Calculated properties

Formula & Symmetry & Theory & Remark & Maximum zone-center phonon frequency (no LO-TO splitting) [cm⁻¹] \\
\hline
Pb3ZnSe2Te2 & R-3m & GFN1-xTB (tight binding) & without LO-TO splitting & 171 \\
CdIn2GeBi4 & I-42m & MACE-MPA-0 (machine-learned potential) & without LO-TO splitting & 160 \\
Sr3Y4O9 & R3 & MACE-MPA-0 (machine-learned potential) & without LO-TO splitting & 618 \\
Fe3Al5 & P4/mmm & DFT (r2SCAN) & without LO-TO splitting & 452 \\
VNi & Pmma & DFT (PBEsol) & without LO-TO splitting & 308 \\
RbNaGeF6 & P312 & PET-MAD-S 1.6 (machine-learned potential) & without LO-TO splitting & 593 \\
C2H6Cl2SO & P2_1 & rVV10 & without LO-TO splitting & 3091 \\
Ni2BiCuIn8 & P422 & PET-OMat-S (machine-learned potential) & without LO-TO splitting & 172 \\
Au2CoSn & F-43m & DFT (r2SCAN) & doubtful; without LO-TO splitting & 129 \\
HgSiCl6 & R-3 & PET-MAD-S 1.6 (machine-learned potential) & without LO-TO splitting & 358 \\
LaPtPdIn2 & P4/nmm & PET-OMat-S (machine-learned potential) & without LO-TO splitting & 188 \\
Fe6PtGe & P4/mmm & PET-OMat-S (machine-learned potential) & without LO-TO splitting & 271 \\
BaPbBi2 & Cmcm & PET-MAD-S 1.6 (machine-learned potential) & without LO-TO splitting & 95 \\
Mn13CoIr2 & P4/mmm & DFT (r2SCAN) & doubtful: it relaxed to a cell whose proportions differ from the given one's by over 8%; without LO-TO splitting & 273 \\
Co2Pt2Ni3 & Cmmm & EAM (force field) & without LO-TO splitting & 339 \\
Co4AsP3Te4 & Cm & PET-MAD-S 1.6 (machine-learned potential) & without LO-TO splitting & 344 \\
Co3Ni2Cu2 & C2/m & EAM (force field) & without LO-TO splitting & 288 \\
Mg2ScPd3 & P4/mmm & BEEF-vdW & without LO-TO splitting & 285 \\
Cd7In3O2 & Cmmm & MACE-MPA-0 (machine-learned potential) & without LO-TO splitting & 414 \\
NbCoNiCu & Pmmm & hybrid DFT (HSE06) & without LO-TO splitting & 254 \\
Cd3Hg2Se4Te & R3m & DFT (PBEsol) & without LO-TO splitting & 191 \\
Ta2V3Rh & R-3m & DFT (PBEsol) & without LO-TO splitting & 391 \\
WCu6Ti5 & Cmmm & PET-OMat-S (machine-learned potential) & without LO-TO splitting & 299 \\
LaAg5Se4 & C2/m & PET-OMAD-S (machine-learned potential) & without LO-TO splitting & 175 \\